Pd2In (Pnma) by DFT-LDA -> N(E) within ~0.4 eV of EF 0.395 states/eV per atom
Cu10Sn3 (P63/m) by HSE -> N(E) within ~0.4 eV of EF 0.177 states/eV per atom